Computed values

- Sn2SbAs3 (010) in Immm, orthorhombic: DFT-LDA surface energy γ 0.49 J m⁻²
- Q-phase NaNbO3 (210): r2SCAN meta-GGA surface energy γ 0.94 J m⁻²
- potassium oxide (K6O) in P-3m1, trigonal, (01-11) surface: r2SCAN meta-GGA (remark: perhaps lowered by a distortion) surface energy γ 0.07 J m⁻²
- LiVO3 in R3c, (01-12) surface: r2SCAN meta-GGA surface energy γ 0.78 J m⁻²
- LiMg2SbP in Cm, (112) surface: r²SCAN+rVV10 surface energy γ 0.60 J m⁻²
- magnesium zinc oxide (MgZn2O3) in P3m1, trigonal, (11-20) surface: r2SCAN meta-GGA surface energy γ 1.29 J m⁻²
- α-MgH2 (110) in P4_2/mnm, tetragonal: r2SCAN meta-GGA surface energy γ 0.57 J m⁻²
- cubic GeTe (111) in Fm-3m, cubic: r²SCAN+rVV10 surface energy γ 0.40 J m⁻²
- ReRuOs intermetallic in Cmcm, orthorhombic, (110) surface: r2SCAN meta-GGA surface energy γ 3.29 J m⁻²
- GdTiO3 in Pnma, (010) surface: r2SCAN meta-GGA surface energy γ 1.55 J m⁻²
- vanadium iridium silicide (V6IrSi) in F4_132, cubic, (321) surface: r2SCAN meta-GGA surface energy γ 3.11 J m⁻²
- yttrium bismuth zirconium oxide (YBiZrO5) in R3m, rhombohedral, (10-14) surface: r²SCAN+rVV10 (remark: may be polar) surface energy γ 0.85 J m⁻²
- Pt5SeS4 (110) in P4_2/m, tetragonal: r2SCAN meta-GGA surface energy γ 1.21 J m⁻²
- CsGe2I6 (110) in Fm-3m, cubic: r2SCAN meta-GGA (remark: perhaps lowered by a distortion) surface energy γ 0.01 J m⁻²
- RbBiF4 in Pnma, (114) surface: r2SCAN meta-GGA surface energy γ 0.36 J m⁻²
- ZnSb2 in I41/amd, (103) surface: r2SCAN meta-GGA surface energy γ 0.46 J m⁻²